Formula & Symmetry & Theory & Remark & Hole eff. mass (directional harmonic avg.) [m₀] \\
\hline
Ge3 H3 O6 Y1 & No. 160 & DFT (PBEsol) & - & 2.277 \\
C18H10Cl2O2Te2 & No. 2 & HSE06+D3 & doubtful & 3.152 \\